Simulation summary

compound & case & functional & remark & overall reaction energy, normalised to the number of atoms removed [eV] \\
\hline
α-AlF3(11-20) & reaction Al* + 3 F* + pyridine(g) → Al vacancy + AlF3(py)(g) (py = pyridine) at a top Al atom (originally bonded to 5 F), 1.39 nm² cell & ωB97M-V//r2SCAN+rVV10 & not checked against measurements & 2.13 \\
(0001) surface of fluorinated α-Al2O3, 10.2 F atoms/nm² & reaction Al* + 3 F* + 3 Hacac(g) → Al vacancy + Al(acac)3(g) + 3 HF(g) at a top Al atom (originally bonded to 3 F and 3 O), 1.37 nm² cell of a rebuilt version of the surface & r2SCAN+rVV10 & this method missed its lab check on which materials etch; the starting site has a lower form; the surface has many rebuilt forms, and lower ones may exist & 3.51 \\